Computed values

We ran RPBE ΔSCF on r2SCAN+rVV10 geometries on an O atom (bonded to C, and to Ru of the surface) of intact adsorbed MeCHO on Ru(0001), with a quarter layer of O in hcp hollows (2×2) (coverage 0.99 per nm²) and found that its binding energy E_b of the oxygen 1s level with respect to the Fermi energy after calibration to one experimental line is 531.97 eV.
When interstitial W in zinc-blende GaAs (F-43m) (in its lowest form at each charge) is calculated with HSE06, the defect level E(+1/0) − E_v, hydrostatic strain with ΔV/V₀ = -1.5% is 0.924 eV, the defect level E(+1/0) − E_v, hydrostatic strain with ΔV/V₀ = +1.5% is 0.951 eV, the (+1/0) transition level above the valence band maximum under -2% biaxial (001) in-plane strain, for the lowest-energy orientation is 0.856 eV, the (+1/0) transition level above the valence band maximum under +2% biaxial (001) in-plane strain, for the lowest-energy orientation is 0.835 eV, the (+1/0) charge transition level above the VBM at -1% strain under uniaxial stress along [110], most favorable defect orientation is 0.881 eV and the (+1/0) charge transition level above the VBM at +1% strain under uniaxial stress along [110], most favorable defect orientation is 0.919 eV.
We ran r2SCAN on a free-standing 2.34 nm thick (110) film of Ta (Im-3m) (10 atomic layers) (remark: not checked against measurements) and found that its excess energy with respect to bulk at 0 K is 0.246 eV/atom and its (E − E_bulk)/A at 0 K (A the nominal surface area) is 2.55 J/m2.
When the recoil ejection of SiBr from the surface of Si(111), with one H on each top Si atom, then modified (H replaced by Br: 5.2 per nm²) (kick along the outward normal to the group SiBr as a whole, which has 3 Si-Si bonds to the surface and whose Si lies 2.23 Å below the highest atom, 1.15 nm² cell at 0 K, one trajectory after a recoil of 16.42 eV) is calculated with r2SCAN molecular dynamics, the change in SiBr height from 0 to 82.49 fs is 3.56 Å and the change in SiBr height from 0 to 95.69 fs is 4 Å.
When the reaction Hf(OiPr)4* + 4 H* (on O) → Hf vacancy holding 4 H + Hf(OiPr)4(g) at a top Hf atom (originally bonded to 6 O) on uncovered monoclinic HfO2 (-111) (cell area 1.31 nm²) is calculated with r2SCAN+rVV10 (remark: not checked against measurements; crowded by its periodic images; the last uptake includes an O atom's return to its site), the ΔE_des of the etch product is 4.66 eV.
We ran PBEsol on randomly located carbon vacancy defects (V_C) in hexagonal tungsten monocarbide (#187) (2.9 defects per 100 lattice sites, i.e. 6% of the C sublattice) and found that its typical C–C NN distance is 2.83 Å, its typical shortest C–W distance for each C atom is 2.17 Å and its typical W–W NN distance is 2.82 Å.
We ran HSE06 on r2SCAN+rVV10 geometries on monoclinic P21/c ZrO2 co-doped with Sc (3.12%) and Nb (3.12%) on the cation sublattice (unstressed, disorder represented by a single Zr30ScNbO64 quasirandom cell) (remark: not checked against measurements) and found that its calculated band-gap energy (counting any defect levels) is 4.58 eV.
When Co_6 cluster on the clean TiN(100) surface (lowest-lying isomer found, unreacted with the support) is calculated with r2SCAN+rVV10 (remark: this method missed its lab check), the binding energy per atom relative to isolated adatoms (positive = bound) is 1.23 eV, the reaction energy for cluster(N) → cluster(N−1) + isolated adatom, all adsorbed is 1.51 eV, the binding energy per atom relative to free atoms (positive = bound) is 3.56 eV, the binding energy relative to separate adsorbed clusters of 4 and 2 atoms (positive if bound) is 2.43 eV and the binding energy relative to separate adsorbed clusters of 3 and 3 atoms (positive if bound) is 2.77 eV.